Simulation summary

The reaction O-Ti(C5H5)(NMe2)2* + NH3 → O-Ti(C5H5)(NH2)(NMe2)* + HNMe2 (co-reactant's ligand exchange; following O-H* + TiCp(NMe2)3 → O-Ti(C5H5)(NMe2)2* + HNMe2; the grafted Ti is bonded to one O of the surface) on α-cristobalite SiO2(101) with 4.9 single silanols per nm² (1.63 nm² cell) was studied in transition-state theory on HSE06-D3(BJ)//r²SCAN+rVV10 (remark: r2SCAN+rVV10 missed its lab check on barriers; a higher saddle may lie on the way), where its log10(kf/s⁻¹) at 300 °C starting from the adsorbed pre-reaction complex equals 2.0 and its log10(kf/s⁻¹) at 400 °C starting from the adsorbed pre-reaction complex equals 3.4.
The reaction H2O(g) + C2H5* → OH* + C2H6(g) (exchange with a surface group; the molecule's H atom bonds to the surface group's C atom, and the rest of the molecule stays on the surface) at a surface Al atom on otherwise H-covered AlN(0001) (H on three top atoms in four, a neighbouring Al bears H, 1.00 nm² cell) was studied in transition-state theory on HSE06-D3(BJ)//r²SCAN+rVV10 (remark: not checked against measurements; the surface rearranged as it relaxed), where its log10(kf/s⁻¹) at 1100 °C starting from the adsorbed pre-reaction complex equals 9.4, its log10(kf/s⁻¹) at 1350 °C starting from the adsorbed pre-reaction complex equals 10.0 and its log10(kf/s⁻¹) at 1600 °C starting from the adsorbed pre-reaction complex equals 10.4.
Within transition-state theory on rev-vdW-DF2//r²SCAN+rVV10, the etch step (*Ge)2GeCl2 → the surface without it + GeCl2(g) (GeCl2 leaving; once the site has reacted with 1 HCl) on hydrogen-passivated Ge(100)-2×1 surface with one hydrogen atom on each dimer atom (1.28 nm² surface cell) (remark: r2SCAN+rVV10 missed its lab check on barriers; the products lie above the transition state; the saddle may be that of another motion) is found to have a log (base 10) of the elementary rate constant for barrier crossing, in 1/s, at a temperature of 25 °C of -9.5, a log (base 10) of the elementary rate constant for barrier crossing, in 1/s, at a temperature of 250 °C of 0.9 and a log (base 10) of the elementary rate constant for barrier crossing, in 1/s, at a temperature of 600 °C of 6.5.
Within transition-state theory on HSE06-D3(BJ)//r²SCAN+rVV10 with a ωB97M-V cluster correction, the etch step (*Si)SiF3 → *SiF + SiF2(g) (SiF2 leaving; once the site has reacted with 2 HF) on (110)-oriented silicon in which every top surface atom carries one H atom (1.25 nm² surface cell) (remark: r2SCAN+rVV10 missed its lab check on barriers; a lower path may exist) is found to have a log (base 10) of the elementary rate constant for barrier crossing, in 1/s, at a temperature of 25 °C of -14.8, a log (base 10) of the elementary rate constant for barrier crossing, in 1/s, at a temperature of 250 °C of -2.6 and a log (base 10) of the elementary rate constant for barrier crossing, in 1/s, at a temperature of 600 °C of 3.9.
Within transition-state theory on rev-vdW-DF2//r²SCAN+rVV10, the reaction BH* → B* + H* (decomposition of an adsorbed fragment; the group's H moves to a surface Si atom that is two bonds from its site) bridging the two atoms of one dimer (Si and Si) on otherwise clean Si0.5Ge0.5(001)-(2×1) strained to the Si lattice constant (−2.0%) (2.36 nm² surface cell) (remark: r2SCAN+rVV10 missed its lab check on barriers; may be too high, as neighbouring dimers tilt alike at a saddle; one random arrangement of the alloy) is found to have a log10 of k in 1/s for the activated step at a temperature of 400 °C of 2.9, a log10 of k in 1/s for the activated step at a temperature of 600 °C of 5.3, a log10 of k in 1/s for the activated step at a temperature of 800 °C of 6.7 and a log10 of k in 1/s for the activated step at a temperature of 1000 °C of 7.8.
The etch step (*N)2(*NH)SiCl + HF(g) + H2O(g) → (*N)2(*NH)SiF + HCl(g) + H2O(g) (HF replacing Cl, with H2O as the proton's relay) on β-Si3N4(0001) with 6.0 NH2 and 6.0 NH per nm² (1.50 nm² cell) was studied in transition-state theory on HSE06-D3(BJ)//r²SCAN+rVV10 with a CCSD(T) cluster correction (remark: r2SCAN+rVV10 missed its lab check on barriers; a higher saddle may lie on the way), where its log₁₀[k(25 °C)/s⁻¹] for reaction from the adsorbed complex equals -24.2, its log₁₀[k(250 °C)/s⁻¹] for reaction from the adsorbed complex equals -7.8 and its log₁₀[k(600 °C)/s⁻¹] for reaction from the adsorbed complex equals 0.9.
Within transition-state theory on rev-vdW-DF2//r²SCAN+rVV10, the reaction O-H* + Si2Cl6 → O-Si(SiCl3)Cl2* + HCl (first ligand exchange; SiCl3 = trichlorosilyl) on chlorinated α-Al2O3(0001), with 5.1 terminal Cl and 5.1 bridging OH per nm² (1.37 nm² cell) (remark: r2SCAN+rVV10 missed its lab check on barriers) is found to have a log10(kf/s⁻¹) at 300 °C starting from the adsorbed pre-reaction complex of -12.4 and a log10(kf/s⁻¹) at 400 °C starting from the adsorbed pre-reaction complex of -8.8.
Within transition-state theory on rev-vdW-DF2//r²SCAN+rVV10, the reaction O-Ta(NMe2)4* + H2O → O-Ta(NMe2)3(OH)* + HNMe2 (co-reactant's ligand exchange; following O-H* + Ta(NMe2)5 → O-Ta(NMe2)4* + HNMe2; the grafted Ta is bonded to one O and one OH of the surface) on hydroxylated monoclinic HfO2(-111), with 2.3 terminal OH and 2.3 bridging OH per nm² (1.31 nm² cell) (remark: r2SCAN+rVV10 missed its lab check on barriers; a barrierless path may exist; the barrier may be largely the molecule's release from another site) is found to have a lg(k/s⁻¹), adsorbed state → TS, at 400 °C of 4.3.